Crystal, Symmetry, Method, Remark, Onset of direct absorption at 1 per μm [eV], Calculated onset above band gap [eV], Onset of direct absorption at 10 per μm [eV], Direct absorption at 589 nm [per μm], Efficiency of an ideal solar cell 0.5 μm thick by direct absorption [%]
Bi6MgO4(AsO4)4, "P-1, triclinic", r²SCAN shifted to the HSE06 gap + spin-orbit coupling, -, 4.39, 0.08, 4.64, 0.00, 0.0
Na3NpO4(OH)2·6H2O, C2/c, r²SCAN shifted to the HSE06 gap + spin-orbit coupling, -, 3.78, 0.40, 4.71, 0.00, 0.4
NdAlGe2O7, "P21/c, monoclinic", r²SCAN shifted to the HSE06 gap, 4f levels left out, 5.80, 0.43, 6.63, 0.00, 0.0
anatase HfO2, I41/amd, r²SCAN shifted to the HSE06 gap, -, 6.39, 0.26, 6.69, 0.00, 0.0